With PBE, we obtain for InGaAlP3 [Imm2] an average volume per atom of 22.6 Å³ per atom.

Calculations on Ni2AgCu3 [Pm] with revPBE (remark: doubtful: it includes the strain energy of another functional's geometry) yield a formation energy of 0.14 eV/atom.

Calculations on HfZrGeTiO8 [I-4] with PBEsol yield a static k value of 24.0.

Calculations on ordered Ga0.5Al0.5 [R-3m] with PBE yield an average volume per atom of 17.6 Å³ per atom.